| crystal | symmetry | case | method | remark | result |
|---|---|---|---|---|---|
| europium orthovanadate | - | (001)-oriented slab, ~11 Å thick, outermost O replaced by S | r2SCAN | - | density of states within about 0.2 eV of the Fermi level 0.483 states/eV per atom; spin polarisation near the Fermi level 85.34 %; largest spin moment on one atom 6.471 μB |
| intermetallic Au$_3$Cu$_2$Zn$_3$(10$\bar{1}$0) | P$\bar{6}$2m, hexagonal | film thickness 12.1 Å | r2SCAN | - | density of states within about 0.2 eV of the Fermi level 0.305 states/eV per atom |
| intermetallic La$_3$Cu | P4/mmm, tetragonal | - | r2SCAN | - | density of states within about 0.2 eV of the Fermi level 1.384 states/eV per atom; mean Fermi velocity 3.266 10⁵ m/s |
| intermetallic Ti$_4$WRu$_3$ | P4/mmm, tetragonal | - | HSE06 | - | density of states within about 0.2 eV of the Fermi level 0.369 states/eV per atom |
| intermetallic SrCa$_3$Cu$_4$(11$\bar{2}$0) | P3m1, trigonal | film thickness 4.2 Å | r2SCAN | doubtful | density of states within about 0.2 eV of the Fermi level 0.471 states/eV per atom |
| Mo$_2$Si$_3$C$_5$ | Imm2, orthorhombic | - | MS1 | - | density of states within about 0.2 eV of the Fermi level 0.296 states/eV per atom |
| RhPt$_2$B (rhodium platinum boride) | Pmmn, orthorhombic | - | WC | - | density of states within about 0.2 eV of the Fermi level 0.687 states/eV per atom |
| TiPdNiGa | F-43m | (110) surface, 4.2 Å film | PBEsol | - | density of states within about 0.2 eV of the Fermi level 1.052 states/eV per atom |
| intermetallic ZrPd$_4$Al$_3$(10$\bar{1}$0) | R$\bar{3}$m, rhombohedral | film thickness 6.3 Å | rev-vdW-DF2 | - | density of states within about 0.2 eV of the Fermi level 0.565 states/eV per atom |
| Au3Bi5Sb | P31m | - | vdW-DF-cx | - | density of states within about 0.2 eV of the Fermi level 0.460 states/eV per atom |
| Ti6CN3 | P21/m | (001) surface, 8.3 Å film | rVV10 | - | density of states within about 0.2 eV of the Fermi level 0.656 states/eV per atom |
| HfZr$_2$S$_3$Te$_3$ | P1, triclinic | - | r2SCAN-L | - | density of states within about 0.2 eV of the Fermi level 0.114 states/eV per atom |
| YMnFeSi$_2$ (yttrium manganese iron silicide) | I$\bar{4}$m2, tetragonal | - | LDA | - | density of states within about 0.2 eV of the Fermi level 0.582 states/eV per atom; spin polarisation near the Fermi level -25.79 %; largest spin moment on one atom 1.881 μB |
| ZrV$_3$C$_4$ (zirconium vanadium carbide) | R$\bar{3}$m, rhombohedral | (11$\bar{2}$0) face, film thickness 4.5 Å | r2SCAN | - | density of states within about 0.2 eV of the Fermi level 0.493 states/eV per atom |
| Hf$_2$Nb$_2$CN$_3$(110) | P2/m, monoclinic | film thickness 10.7 Å | HSE06 | - | density of states within about 0.2 eV of the Fermi level 0.244 states/eV per atom |
| intermetallic BaMg$_2$Ag$_4$Zn(11$\bar{2}$0) | R$\bar{3}$m, rhombohedral | film thickness 6.9 Å | PBEsol | - | density of states within about 0.2 eV of the Fermi level 0.515 states/eV per atom |